compound, space group, system, functional, remark, result
zincblende SiGe, -, "Si-site Co (Co_Si), an ordered alloy, charge -2, spin 3/2, about Td symmetry, nucleus: Co with 4 Ge at 2.36 Å, part of the defect and with the most spin", HSE06, -, atomic spin population (Voronoi partitioning) 2.461 electrons; s-orbital spin population in the atom's PAW sphere 0.017 electrons; p contribution to the site's PAW-sphere spin magnetisation 0.091 electrons; atomic d spin population ρ_d (PAW sphere) 2.196 electrons
one Mn atom adsorbed on the Cu(100) slab with an applied equibiaxial tensile strain of 1.5%, -, -, RPBE, the same calculation in r2SCAN+rVV10 missed its lab check on metal adatoms, adatom binding energy relative to the free atom (negative = bound) -2.182 eV
amorphous oxide of Ga and Zn in the atomic ratio 2:1, -, "O atom (bonded to 2 Ga and 1 Zn; 2.67 Å from the defect) at an O vacancy holding two H (charge +2; as one H on metal and a hydroxyl; the missing O was bonded to 2 Ga and 1 Zn; nearest metals Ga at 1.8 Å, Ga at 1.9 Å, Zn at 3.2 Å, Ga at 3.4 Å and Ga at 3.5 Å)", r2SCAN, such values missed their lab check; a learned potential made the glass, ¹⁷O C_Q 5.07 MHz; quadrupolar asymmetry 0.01
Si₂H₆ adsorbed on the CO-precovered Si-terminated NiSi₂(111) surface (7.8 CO/nm²), -, supercell area of 1.15 nm², rev-vdW-DF2, this method missed its lab check on clean surfaces; the surface itself rearranges; the layer rearranges into a lower form than its reference; the layer has a lower arrangement that the search missed; the layer is metastable, binding energy to the surface (negative if bound) -0.49 eV; change in E_ads with respect to the pristine surface (positive = less strongly bound) -0.13 eV
cubic Sc2O3, Ia-3, "vacancy of Sc, on the Sc site with 6 O neighbours at a mean 2.12 Å, net spin 1 μB at charge +2 and 0 μB at charge +1", HISS, the same atoms are lower as another defect; the spin is unsure; may be a broken-symmetry spin state; such values missed their lab check, "vertical emission energy for radiative electron capture at charge state +2 3.93 eV; vertical valence-band-to-defect transition energy, initial charge +2 2.72 eV"
bare h-La₂O₃(0001), -, "band of the symmetric Mo-O stretch of O bonded to La and Mo (one mode per cell) at the reacting site after the step MoO2Cl2 → MoO2Cl* + Cl*, 1.2 nm² surface cell", r2SCAN+rVV10, not checked against measurements; the product may have lower forms, infrared band strength per cell for out-of-plane polarisation 69 km/mol
amorphous oxide of Ga and Zn in the atomic ratio 1:2, -, "Zn atom (with a share of the trapped electrons; neighbours O at 2.00, 2.18 and 2.30 Å; nearest metal Zn at 2.44 Å; 2.8 Å from the defect) at an O vacancy holding one H (charge -1; as H on metal; the missing O was bonded to 1 Ga and 3 Zn; nearest metals Ga at 1.8 Å, Zn at 2.1 Å, Zn at 2.2 Å, Zn at 2.8 Å and Zn at 3.2 Å)", r2SCAN ΔSCF, "not checked against measurements; a learned potential made the glass; metals trap two of the electrons, and in HSE06 such forms are almost never as stable as charge +1; without the cell's charged background, about 0.2 eV higher per unit of positive charge", Zn 2p core-level binding energy shift relative to the Zn average in the defect-free film 0.33 eV
amorphous In2O3, -, "O atom (neighbours In at 2.04 Å (which has 4 O), In at 2.07 Å (5 O), In at 2.13 Å (5 O); 2.83 Å from the defect) at an O vacancy (charge +2; the missing O was bonded to 3 In; nearest metals In at 2.3 Å, In at 2.4 Å, In at 3.3 Å, In at 3.4 Å and In at 4.0 Å)", r2SCAN, such values missed their lab check; a learned potential made the glass; includes a lasting rearrangement of the glass, ¹⁷O C_Q 4.85 MHz; quadrupolar asymmetry 0.77
β-Si₃N₄(0001) with 6.0 F per nm² and 6.0 NH per nm², -, "recoil ejection of SiF from the surface, kick 50° from the outward normal at a random open azimuth to the group SiF as a whole, which has 3 Si-N bonds to the surface and whose Si lies 1.28 Å below the highest atom, 1.50 nm² cell at 0 K", RPBE on r2SCAN geometries, not checked against measurements, single-point removal energy of neutral SiF with no geometry optimization 11.87 eV
bcc W Σ3 (112)[1-10] coherent twin boundary with Mg at the boundary, -, with 1.36 solute atoms per square nanometre, PBEsol, the same calculation in r2SCAN missed its lab check, "segregation energy at the most stable site, relative to the most stable site in bulk W (negative = bound) -0.04 eV"
gaseous ZnH(OtBu), -, name: (tert-butoxo)hydridozinc, G0W0@ωB97X-D3(BJ)//ωB97X-D3(BJ), not checked against measurements, "ionisation energy of occupied level 8, counted from the highest, degenerate levels grouped 14.0 eV; ionisation energy of occupied level 9, counted from the highest, degenerate levels grouped 15.3 eV; ionisation energy of occupied level 10, counted from the highest, degenerate levels grouped 15.4 eV; ionisation energy of occupied level 11, counted from the highest, degenerate levels grouped 15.4 eV; ionisation energy of occupied level 12, counted from the highest, degenerate levels grouped 17.2 eV; ionisation energy of occupied level 13, counted from the highest, degenerate levels grouped 17.3 eV"
"aniline adsorbed on Pt(111), with a quarter layer of O in fcc hollows (2×2)", -, associative (non-dissociative) adsorption at 0.94 nm⁻², r2SCAN+rVV10, a bond of the surface opens, "total Bader charge summed over the adsorbate atoms, net of nuclear charge 1.37 e; Φ(with adsorbate) − Φ(without adsorbate) -1.29 eV"
Y grain-boundary diffusion in the (10-12)[1-210] symmetric tilt GB of HCP Ru, -, -, RPBE, the same calculation in r2SCAN missed its lab check, activation energy for migration of the Y–vacancy pair on Ru sites along [1-210] 2.40 eV; activation energy for migration of the Y–vacancy pair on Ru sites along [10-1-1] 3.64 eV
amorphous InGaZnO_x (In/Ga/Zn molar ratio 2/3/1), -, "Ga atom (bonded to 4 O; 3.41 Å from the defect) at an O vacancy holding one H (charge +1; as H on metal; the missing O was bonded to 1 In and 2 Ga; nearest metals Ga at 1.8 Å, In at 1.9 Å, Ga at 2.8 Å, Ga at 3.3 Å and Ga at 3.4 Å)", r2SCAN, such values missed their lab check; a learned potential made the glass, NQCC C_Q for Ga-71 21.5 MHz; quadrupolar asymmetry 0.54
aq. reaction producing Hf(OH)(OOH)(OSiH₃)₂ + SiH₃(OH) from H₂O₂ + Hf(OH)(OSiH₃)₃, -, "solutes in molecular (undissociated) form, 1 M in pure water, implicit solvation only", ωB97M-V/C-PCM//B3LYP-D4, checked against only a few measurements, ΔG of reaction (25 °C) 11.5 kJ/mol
cobalt disilicide, No. 225, Ni on Co's site near Co on Si's site, PBEsol, not checked against measurements, ΔE_f relative to substitutional Ni on the Si sublattice 0.09 eV